BLYP run on ZrTaC2 (space group #12), (010) slab, film 6.4 angstroms in thickness (remark: doubtful: it includes the strain energy of another functional's geometry) finished: surface energy = 2.81 J/m²
r2SCAN+rVV10 run on Ni2CuAl2 (space group #160), neutral aluminum vacancy (next to 6 Al, 3 Cu and 3 Ni), supercell size: 35 atoms finished: density of states within about 0.4 eV of the Fermi level = 0.563 states/eV per atom
LDA run on NaLaSe2 (space group #166), (11-20) slab, film 13.0 angstroms in thickness finished: ionization potential = 4.71 eV
r²SCAN run on Li2CdSiS4 (space group I-4), V substituting for Si, 1 in 4 finished: lattice constant a = 5.631 Å, lattice constant c = 10.63 Å, mean distance from the doped site to its 4 nearest neighbours = 2.215 Å, change in volume per atom = 1.033 %
PBEsol run on ScCo4Al8 (space group #71) (remark: doubtful: it relaxed to a cell whose proportions differ from the given one's by over 8%) finished: density of states within about 0.4 eV of the Fermi level = 0.701 states/eV per atom
r²SCAN run on NiHfAs2, (100) film, ≈10-Å-thick layer with the outermost As substituted by P, indices in the ordered crystal's lattice basis finished: work function = 4.61 eV
HISS run on Sc2CuSe (space group #63), (001) slab, film 11.6 angstroms in thickness finished: computed band gap = 0.00 eV
PET-OMat-S (machine-learned potential) run on Co2PdNi5 (space group #160) finished: energy of formation = 0.05 eV per atom
r2SCAN+D3(BJ) run on AgSb2Te4 (space group #166), sheet, 1 monolayer finished: work function = 4.89 eV
SevenNet-0+D3(BJ) (machine-learned potential) run on Mg2PN3 (space group #36), magnesium-site iridium, 1 out of 12 finished: substitution energy = 5.03 eV
r2SCAN+D3(BJ)-ATM run on Cu9Zn2Ge (space group #123), neutral copper vacancy (site 2 of 4), 48-atom cell, μ_i = μ_i(pure element) (remark: doubtful: the cell may not be fully relaxed) finished: defect formation energy = 0.99 eV
PBEsol run on MgHf4N5, (001) film, around 9 Å thick, {100} surface in the parent cubic setting finished: density of states within about 0.2 eV of the Fermi level = 0.169 states/eV per atom
r2SCAN0 run on celestine (SrSO4), sulfur-site selenium, 25% Se doping finished: computed widest gap near the Fermi level = 8.248 eV, computed gap between filled and empty levels = 8.248 eV
r²SCAN run on V2SnO6 (space group #8) finished: largest spin moment on one atom = 0.905 μB
PBEsol run on HfTaNiSi2 (space group #12), (010) slab, film 5.7 angstroms in thickness finished: computed band gap = 0.00 eV
r²SCAN run on B11 TiAu (space group #129), gold-site molybdenum, 1 out of 16 finished: substitution energy = 2.00 eV
r2SCAN+SOC run on TiNb2Mo (space group #225), (110) slab, film 11.3 angstroms in thickness finished: work function = 4.52 eV
r²SCAN run on ScSbSe3, antimony-site lead in a sheet, 1 out of 4 finished: substitution energy = -0.20 eV
r²SCAN run on ScCoFeGe2 (space group #119), iron-site zinc, 1 out of 5 finished: substitution energy = 0.08 eV
r²SCAN run on FeCo2Ga (space group #123), neutral iron vacancy, supercell size: 32 atoms finished: density of states within about 0.4 eV of the Fermi level = 0.590 states/eV per atom, spin polarisation near the Fermi level = -41.21 %, net spin moment of the cell = 41.32 μB, largest spin moment on one atom = 3.043 μB
r2SCAN+D4+SOC run on CuIn2Sb2 (space group P21/c), (001) surface, 11.2 Å film finished: work function = 3.96 eV
r²SCAN run on YAuO (space group P4/nmm), Zr substituting for Y, 1 in 8 finished: lattice constant a = 3.811 Å, lattice constant c = 7.186 Å, mean distance from the doped site to its 4 nearest neighbours = 2.062 Å, change in volume per atom = -2.099 %
PBE0 run on Cs2K2ZnSb2 (space group R-3m), Ge substituting for Sb, 1 in 8 finished: net spin moment of the cell = 1 μB, largest spin moment on one atom = 0.251 μB
PET-MAD-S 1.6 (machine-learned potential) run on Ca2Mg3ZnIn (space group #2) finished: volume = 25.7 Å³ per atom
SevenNet-l3i5 (machine-learned potential) run on Sn3SiO8 (space group Immm) finished: volume = 11.4 Å³ per atom
PBEsol run on Ni5PdAgBi (space group #38) finished: bulk modulus = 172 GPa
r2SCAN+SOC run on Th2Pd2In (space group #127), indium-site gallium, 1 out of 6 finished: substitution energy = 0.23 eV
LDA run on Ti3MoCu2 (space group #123), (110) slab, film 8.9 angstroms in thickness finished: work function = 4.60 eV
LDA run on RhCoZnSn (space group #216) (remark: doubtful: it includes the strain energy of another functional's geometry) finished: energy of formation = -0.27 eV per atom
r²SCAN run on SrCuTeO6 (space group #149), neutral strontium self-interstitial, supercell size: 27 atoms finished: largest shift of a host atom = 0.376 Å
PBEsol run on Hf4MnRh3 (space group P4/mmm), (110) surface, 4.5 Å film finished: surface energy = 1.88 J/m²
PBEsol run on BaOsBiO6 (space group #149), neutral copper interstitial, supercell size: 27 atoms finished: density of states within about 0.4 eV of the Fermi level = 0.353 states/eV per atom, spin polarisation near the Fermi level = 37.57 %, net spin moment of the cell = 3.995 μB, largest spin moment on one atom = 0.664 μB